compound & symmetry & system & experiment & method & remark & result \\
\hline
purple plague (gold dialuminide) & #225 & - & band gap = 0 eV (a metal, no gap) & WC & - & calculated band gap 0.00 eV \\
Hf4C & #221 & - & - & r²SCAN & doubtful & average nearest-neighbor distance ⟨d_NN⟩ 2.462 angstrom \\
NKN (KNaNb2O6) & #123 & 1/1 superlattice & - & SevenNet-0 (machine-learned potential) & - & atomic volume 13.1 Å³ per atom \\
Sr2CoGe & #160 & - & - & GGA-PBEsol & - & enthalpy of formation -0.27 eV/atom \\
MgAt2 & #122 & - & - & PET-MAD-S 1.6 (machine-learned potential) & doubtful: it relaxed to a cell whose proportions differ from the given one's by over 8% & atomic volume 43.9 Å³ per atom \\
Tl2Al2P2SbAs & #25 & 1/1 superlattice & - & HSEsol & - & calculated band gap 0.58 eV \\
ZrSeS & #166 & 2/2 superlattice & - & rev-vdW-DF2 & - & atomic volume 24.1 Å³ per atom \\
Ti6AlSn & P-3m1 & 2 + 2 superlattice & - & r²SCAN & - & ρ 5.211 g/cm^3; average nearest-neighbor distance ⟨d_NN⟩ 2.851 angstrom; unit-cell edge length a 5.826 angstrom; c lattice constant 9.385 angstrom; average distance between Al and its 12 nearest neighbours 2.878 angstrom; average distance between Sn and its 12 nearest neighbours 2.915 angstrom \\
Cu3Ru3Ir2 & #187 & 1/1 superlattice & - & vdW-DF-C09 & doubtful: it includes the strain energy of another functional's geometry & enthalpy of formation 0.24 eV/atom \\
ordered ZnSe0.5S0.5 & #115 & 3/3 superlattice & - & PET-OMat-S (machine-learned potential) & - & atomic volume 21.9 Å³ per atom \\
LaYZn2As2O2 & #11 & 2/2 superlattice & - & DD-r2SCANH & - & E_onset (α = 10 μm⁻¹) 3.016 eV; 589 nm reflectivity 27.88 %; refractive index at a wavelength of 589 nm 3.237; extinction coefficient k at 589 nm 0.003; refractive index at a wavelength of 193 nm 1.429; extinction coefficient k at 193 nm 2.173 \\
ordered Pd2Al1.5Ga1.5 & #13 & 2/2 superlattice & - & SOGGA & doubtful: it includes the strain energy of another functional's geometry & enthalpy of formation -0.66 eV/atom \\
BaAuSi & #187 & - & - & WC & - & density of states N(E) averaged over approximately E_F ± 0.4 eV 0.692 states/eV per atom \\
HfVSe2S2 & #164 & 2/2 superlattice & - & LDA & - & density of states N(E) averaged over approximately E_F ± 0.4 eV 0.562 states/eV per atom; spin polarization around the Fermi energy 65.44 %; highest spin moment of any atom 1.100 Bohr magnetons \\
ordered Mg0.5Zn0.5O & #123 & 1/1 superlattice & - & vdW-DF & - & atomic volume 10.3 Å³ per atom \\
Sc4As2BiSb & R-3m & 2 + 2 superlattice & - & vdW-DF3-opt2 & - & density of states N(E) averaged over approximately E_F ± 0.4 eV 0.252 states/eV per atom \\